DFT results

| Crystal | Space group | System | Functional | Remark | Result |
|---|---|---|---|---|---|
| Zn2Si | R-3m | - | r2SCAN+rVV10 | - | volume 16.0 Å³/atom |
| 2H-TaS2 | - | +3% isotropic strain within the (0001) plane | rSCAN | - | density of states within about 0.2 eV of the Fermi energy 0.867 states/eV per atom |
| ordered CuAlSe0.5S1.5 | C2, monoclinic | +2% strain applied along the [010] axis | HSE06 hybrid DFT | - | a 11.79 Å; b-axis length 5.515 Å; lattice parameter c 5.386 Å; density 3.783 g/cm3; mean nearest-neighbor separation 2.299 Å; d_min(Se–first shell) 2.382 Å |
| ordered Sn0.5Ge0.5S0.5Se0.5 | Pmmn, orthorhombic | - | BEEF-vdW | doubtful: it relaxed to a cell whose proportions differ from the given one's by over 8% | volume 26.3 Å³/atom |
| NaCaBi | F-43m, cubic | - | PET-OMat-S (machine-learned potential) | - | formation energy from the elements -0.64 eV atom⁻¹ |
| Mo3Al5 | Cmmm, orthorhombic | at the lattice parameters of Ta3Al5 | MS2 | - | density of states within about 0.2 eV of the Fermi energy 0.728 states/eV per atom |
| ScW2Si2 | P4/mbm | - | GGA-PBEsol | - | density of states within about 0.2 eV of the Fermi energy 0.564 states/eV per atom; arithmetic mean of the Voigt and Reuss shear moduli 96.80 GPa; Young's modulus E in the Hill approximation 248.9 GPa; elastic constant C11 308.4 GPa; elastic constant C12 86.11 GPa; elastic constant C13 163.3 GPa |
| TiMoAu | P4/nmm, tetragonal | - | DFT-LDA | - | theoretical E_gap 0.00 eV |